Computed values

germanium, nearest-neighbor N_Ge–Sn_Ge pair, spin-polarized, total moment 1 μB at charge state 0 and 0 μB at charge state -1; DFT-r2SCAN (remark: from an extrapolated curve; such values missed their lab check); relaxation energy in charge state 0, from the equilibrium geometry of charge state -1: 0.49 eV
hafnium(IV) silicate (I4₁/amd), Ru_Si center; DFT-r2SCAN (remark: this charge state isn't settled); shortest Ru–O separation, defect charge +1: 1.80 angstrom; Δr(Ru) from the lattice site, q = +1: 0.01 angstrom; shortest Ru–O separation, defect charge -2: 1.92 angstrom; Δr(Ru) from the lattice site, q = -2: 0.32 angstrom
diamond (carbon), nearest-neighbor N_C–S_C pair, charge +1, atom: N with 3 C at 1.45 Å, part of the defect; r²SCAN ΔSCF (remark: such values missed their lab check; one k-point can split like atoms by about 0.3 eV); N 1s core-level shift with respect to N_C in the +1 charge state: -3.50 eV; N 1s BE shift due to initial-state effects, relative to the N-on-C defect at q = +1: -4.01 eV; N 1s XPS shift due to final-state effects (referenced to nitrogen substituting for carbon in the +1 charge state): 0.51 eV
a single Hf adatom at a close-packed step of Ir(100); DFT-PBEsol (remark: the same calculation in r2SCAN+rVV10 missed its lab check on metal adatoms); adatom adsorption energy at the lower step edge, referenced to the isolated atom (negative if bound): -9.883 eV
diamond cubic Si (Fd-3m), Bi on Si's site next to a vacancy of Si, charge +1, spin 1, about Cs symmetry, nucleus: Si with 4 Si at 2.35 to 2.36 Å, 5.89 Å from the atom with the most spin, mean of 2 alike; DFT-HSE06 (remark: the ground state is unsure); atomic spin population (Voronoi partitioning): 0.014 electrons; s-orbital spin population in the atom's PAW sphere: 0.001 electrons; net p-electron spin within the atom's projector augmented-wave sphere: 0.005 electrons; d-orbital spin population in the atom's PAW sphere: 0.001 electrons
Ni_Cu substitution at the (112)[11̄0] STGB in θ-CuAl₂, solute coverage of 1.21 nm⁻²; DFT-PBEsol (remark: not checked against measurements; may include another fault beside the boundary; a lower structure may exist); most-stable-site segregation energy, bulk CuAl₂ same-site reference, negative when bound: -0.28 eV
clean (110) facet of GaAs, etch step *GaCl + Cl2(g) → *GaCl-Cl + Cl (on 1 As), where Cl is shared with Ga (Cl2 splitting its Cl-Cl bond; once the site has reacted with 1 Cl2), in-plane cell area of 1.35 nm²; r²SCAN+rVV10 (remark: its k-points omit Γ, so the gap may be too wide); energy of the highest occupied state of the initial slab, referenced to vacuum: -5.94 eV; E_LUMO (slab, before reaction, vs. vacuum): -4.24 eV
the reaction SiH2Cl2* → SiH2Cl* + Cl* on Si-terminated Mo3Si(110) precovered with 14.8 F per nm², 1.35 nm² cell; optB88-vdW//rev-vdW-DF2 (remark: the same calculation in rev-vdW-DF2 missed its lab check on clean surfaces' barriers; the layer has a lower arrangement that the search missed; the surface itself rearranges; counts from the reactant's rearranged layer; the top may be too high, as its layer is in a higher form than the reactant's; may include a further rebuilding of the surface; it binds differently on the clean surface); difference in gas-referenced transition-state energy between the covered and clean surfaces (covered − clean): 3.12 eV
gaseous In(OH2), name: aquaindium; binary-encounter-Bethe (BEB) theory on Hartree-Fock orbitals with an ωB97M-V threshold (remark: this method missed its lab check); maximum total electron-impact ionization cross section: 8.08 Å²
amorphous Ru₃₇Ta₃₇N₂₆ with one Ru atom replaced by V, average over sites; RPBE on r²SCAN geometries (remark: not checked against measurements; a learned potential made the glass; only 2 sites gave a value; sites were chosen for an easy hop of the host's atom); barrier to jump into a neighbouring Ru vacancy: 1.06 eV
ZrSi2 (Cmcm), free-standing 0.42 nm diameter [100] nanowire, 3 atoms per repeat, as ZrSi2; RPBE on rescaled r²SCAN geometries (remark: another spin state competes); largest atomic moment, m_max: 0.73 Bohr magnetons; minimum local magnetic moment (negative if antiparallel to the largest): -0.01 Bohr magnetons; net total of the atom-resolved magnetic moments (3-atom cell): 0.73 Bohr magnetons
hexagonal boron nitride, nearest-neighbor Mg_B–Va_N pair, at the experimental lattice parameters, charge state -2; DFT-r2SCAN (remark: the vacancy's electrons may be shared out unevenly); B Bader charge averaged over 2 atoms located 1.7 Å from the center of the defect: 0.95 e; N Bader charge averaged over 2 atoms located 2.2 Å from the center of the defect: -2.20 e; N Bader charge averaged over 2 atoms located 2.5 Å from the center of the defect: -2.19 e; B Bader charge averaged over 2 atoms located 2.7 Å from the center of the defect: 2.20 e; Q_B (Bader, single atom at r = 2.8 Å from the defect centre): 2.11 e; Q_N (Bader, single atom at r = 2.9 Å from the defect centre): -2.30 e